| crystal | system | theory | remark | Φ_(surface+adsorbate) [eV] |
|---|---|---|---|---|
| bare W(110) | intact adsorbed H2, coverage 0.88 per nm² | r²SCAN on r²SCAN+rVV10 geometries | partly dissociated, with a bond stretched by over 18%; at best metastable, as a reacted form is lower | 4.73 |
| bare Mo(110) | reacted HCl (split into Cl (on Mo) and H (on Mo)), coverage 0.89 per nm² | r²SCAN on r²SCAN+rVV10 geometries | other products may be lower | 4.57 |
| TiN(111) with a mixed O/OH termination (O:OH = 2:1) filling all sites of the next N layer | intact adsorbed GaEt3, adsorbed at an areal density of 1.08/nm² | r²SCAN on r²SCAN+rVV10 geometries | an idealized termination | 4.17 |
| bare Ir(111) surface | reacted InCl3 (split into Cl2In (on Ir) and Cl (on Ir)), adsorbed at an areal density of 0.98/nm² | r²SCAN on r²SCAN+rVV10 geometries | other products may be lower | 5.86 |
| Ru(0001) with one fcc-bound H atom per top-layer Ru atom | intact adsorbed N2H4, adsorbed at an areal density of 0.99/nm² | r²SCAN on r²SCAN+rVV10 geometries | - | 4.44 |
| bare Cu(111) surface | intact adsorbed hexafluorobutadiene, adsorbed at an areal density of 1.14/nm² | r²SCAN on r²SCAN+rVV10 geometries | - | 5.44 |
| bare Rh(111) surface | intact adsorbed H2S, adsorbed at an areal density of 1.01/nm² | r²SCAN on r²SCAN+rVV10 geometries | at best metastable, as a reacted form is lower | 4.38 |
| bare RuAl(110) | intact adsorbed SnCl4, coverage 1.00 per nm² | r²SCAN on r²SCAN+rVV10 geometries | partly dissociated, with a bond stretched by over 18%; at best metastable, as a reacted form is lower | 5.74 |